{"formula": "amorphous In-Ga-O with In:Ga = 3:1", "case": "O atom (bonded to 3 In and 1 Ga; to 2 In and 1 Ga without the defect; 3.54 Å from the defect) at interstitial H (charge +1; as a hydroxyl; nearest metals Ga at 2.5 Å, In at 2.5 Å, Ga at 2.7 Å, In at 2.7 Å and Ga at 3.0 Å)", "xc": "r2SCAN", "remark": "such values missed their lab check; a learned potential made the glass; includes a lasting rearrangement of the glass; the sign means little, as η is near 1", "¹⁷O quadrupole coupling C_Q (eQV_zz/h) [MHz]": -2.97, "asymmetry parameter η of the electric field gradient tensor": 0.91}
{"formula": "amorphous Ga-Zn-O with Ga:Zn = 1:2", "case": "O atom (bonded to 3 Ga and 1 Zn; 3.48 Å from the defect) at interstitial H (charge +1; as a hydroxyl; nearest metals Zn at 2.3 Å, Zn at 2.4 Å, Ga at 2.5 Å, Zn at 2.8 Å and Zn at 3.0 Å)", "xc": "HSE06 on r2SCAN geometries", "remark": "such values missed their lab check; a learned potential made the glass", "¹⁷O quadrupole coupling C_Q (eQV_zz/h) [MHz]": 2.49}
{"formula": "amorphous InGaZnO_x (In/Ga/Zn molar ratio 1/4/1)", "case": "O atom (bonded to 3 Ga at 1.88 to 1.94 Å), defect-free, quenched sample 6", "xc": "LAK on r2SCAN geometries", "remark": "such values missed their lab check; a learned potential made the glass", "¹⁷O quadrupole coupling C_Q (eQV_zz/h) [MHz]": 4.43}
{"formula": "amorphous In-Zn-O with In:Zn = 2:1", "case": "O atom (bonded to 1 In and 3 Zn; 3.44 Å from the defect) at an O vacancy (charge +2; the missing O was bonded to 3 In; nearest metals In at 2.0 Å, In at 2.3 Å, Zn at 3.3 Å, In at 3.3 Å and In at 3.6 Å)", "xc": "HSE06 on r2SCAN geometries", "remark": "such values missed their lab check; a learned potential made the glass; the structure isn't a minimum in HSE06; includes a lasting rearrangement of the glass", "¹⁷O quadrupole coupling C_Q (eQV_zz/h) [MHz]": -3.00}